According to PBEsol, PdNiIn3 [P-3m1] has a density of states within about 0.2 eV of the Fermi energy of 0.320 states/eV per atom.